formula; symmetry; theory; result
CdRu15C64O64; C2/m; HSE06; theoretical band gap 2.85 eV
InV3O9; C2/c; r2SCAN+rVV10; "density 3.23 g/cm³; energy above competing phases 28 meV/atom; cohesive energy 5.70 eV/atom"